According to DFT (r2SCAN), Co<sub>5</sub>Mg<sub>2</sub>B<sub>4</sub> (Fmmm) has a real part of the dielectric function at 633 nm of 0.99 and an imaginary part of the dielectric function at 633 nm of 18.
At the DFT (r2SCAN) level, AuPtLa (C2/m) shows a real part of the dielectric function at 633 nm of 4.5 and an imaginary part of the dielectric function at 633 nm of 13.
At the DFT (r2SCAN) level, AlPt<sub>2</sub>Mg<sub>3</sub> (Fd-3m) shows a real part of the dielectric function at 633 nm of -5.3 and an imaginary part of the dielectric function at 633 nm of 20.
At the r2SCAN+U level, VEu<sub>2</sub>O<sub>4</sub> (C2/m) shows a real part of the dielectric function at 633 nm of 3.1 and an imaginary part of the dielectric function at 633 nm of 0.35.
At the DFT (r2SCAN) level, SnRuCe (C2/m) shows a real part of the dielectric function at 633 nm of 8.1 and an imaginary part of the dielectric function at 633 nm of 20.
At the DFT (r2SCAN) level, Y2Zr3Si4 (P21/c) shows a real part of the dielectric function at 633 nm of 5.3 and an imaginary part of the dielectric function at 633 nm of 16.
According to DFT (r2SCAN), NaTl-type AlLi has a real part of the dielectric function at 633 nm of 10 and an imaginary part of the dielectric function at 633 nm of 46.
According to DFT (r2SCAN), PdIrZr<sub>3</sub> (Cmcm) has a real part of the dielectric function at 633 nm of -7.2 and an imaginary part of the dielectric function at 633 nm of 20.
According to DFT (r2SCAN), Au<sub>6</sub>CaSi<sub>2</sub> (P4/mmm) has a real part of the dielectric function at 633 nm of -9.1 and an imaginary part of the dielectric function at 633 nm of 19.
According to DFT (r2SCAN), ZnRhNb<sub>2</sub> (Pmmm) has a real part of the dielectric function at 633 nm of -5.5 and an imaginary part of the dielectric function at 633 nm of 26.
According to DFT (r2SCAN), Mo<sub>2</sub>BiS<sub>2</sub> (P2<sub>1</sub>/m) has a real part of the dielectric function at 633 nm of 16 and an imaginary part of the dielectric function at 633 nm of 11.
At the DFT (r2SCAN) level, Sc<sub>4</sub>P<sub>3</sub>Te (P6<sub>3</sub>/mmc) shows a real part of the dielectric function at 633 nm of 9.3 and an imaginary part of the dielectric function at 633 nm of 9.2.
According to DFT (r2SCAN), Zr<sub>2</sub>CuSe<sub>4</sub> (Fd-3m) has a real part of the dielectric function at 633 nm of 8.5 and an imaginary part of the dielectric function at 633 nm of 11.
At the DFT (r2SCAN) level, W2CuAl5 (P4/mmm) shows a real part of the dielectric function at 633 nm of 20 and an imaginary part of the dielectric function at 633 nm of 19.
At the DFT (r2SCAN) level, TaVWMo3 (P21/m) shows a real part of the dielectric function at 633 nm of -1.6 and an imaginary part of the dielectric function at 633 nm of 27.
At the DFT (r2SCAN) level, Nb<sub>5</sub>Ta<sub>7</sub> (Immm) shows a real part of the dielectric function at 633 nm of -3.1 and an imaginary part of the dielectric function at 633 nm of 9.3.